First-principles data

Pb$_6$SSe$_5$ [C2/m, #12] (at 1 GPa) was studied in PBE+SOC (remark: doubtful: the gap is so narrow that the bands may be crossed or inverted), where its calculated smallest direct gap equals 0.024 eV.